Calculated properties

Crystal; Space group; Case; Method; Remark; Result
Sc₃AlO₆; C2/m; Y-on-Sc substitution (5-fold site), 1 in 12; DFT-r2SCAN; -; "computed largest eigenvalue gap in the neighborhood of the Fermi level 3.847 eV; computed gap between the highest occupied and lowest unoccupied levels 3.847 eV"
YGa₂Sb; P4/mmm; Ge-on-Sb substitution, 1 in 8; r2SCAN+SOC; -; mean density of states in a window of roughly ±0.4 eV centred on E_F 0.364 states/eV per atom
Sc5Ru4Ga; P4/mmm; Zn substituting for Ga, 1 in 4; DFT-r2SCAN; doubtful; substitutional energy 0.48 eV
CuMnRhSe₄; Imma; As-on-Se substitution (next to 1 Cu, 2 Mn and 1 Rh), 1 in 16; HSEsol; not the ground state; "cell spin magnetic moment 11.67 Bohr magnetons; maximum local spin moment 3.857 Bohr magnetons"
V₃WB₈; P6/mmm; -; MACE-MPA-0 (machine-learned potential); -; cell volume per atom 8.1 A^3/atom
TiTaV₂Ge₂; P4mm; Sc-on-Ta substitution, 1 in 4; DFT (LDA); doubtful: it includes the strain energy of another functional's geometry; substitutional energy -0.80 eV
Zr₂TiS₃Se₃; -; sheet; r2SCAN+rVV10; -; E_vac − E_CBM 5.50 eV
pyrite-type palladium pernitride; -; neutral H interstitial defect, 48-atom cell, Pd-rich; rev-vdW-DF2; doubtful: it includes the strain energy of another functional's geometry; E_f 0.97 eV
ordered Zn₀.₇₅Hg₀.₂₅S₀.₂₅Se₀.₂₅Te₀.₅; Fmm2; -; DFT-r2SCAN; -; E_f -0.56 eV atom⁻¹
Mg₂CdZn₃S₆; Cm; Cl-on-S substitution (next to 2 Cd and 2 Zn), 1 in 12; r2SCAN+D3(BJ); -; substitutional energy 1.61 eV
Ca₃Pd₂; P4/mbm; (1 0 0) surface plane, 15.4 Å film; DFT-HSE06; -; vacuum work function 2.99 eV
PtAgCuAl₉; P4mm; neutral antisite Al on the Pt sublattice, 48-atom cell, from the pure elements; r2SCAN+SOC; doubtful: it includes the strain energy of another functional's geometry; E_f 1.69 eV